Calculated properties

a mean-field microkinetic model on r2SCAN+rVV10//rev-vdW-DF2 (worse than guessing on published processes) run on thermal (plasma-free) ALD of W on W(110), WF₆ + Al(CH₃)₃ chemistry, doses: 10 Pa for 2 s then 100 Pa for 10 s, with 5 s purges (remark: this model missed its lab check; saturation is unsure, as dense layers rebuild the surface; no growth of W, with solid C favoured; that may be false, as this functional puts deposition too far uphill) finished: net W deposition per ALD cycle at 100 °C = 0.00 atoms/nm², net W deposition per ALD cycle at 200 °C = 0.00 atoms/nm², net W deposition per ALD cycle at 300 °C = 0.00 atoms/nm², net W deposition per ALD cycle at 400 °C = 0.00 atoms/nm²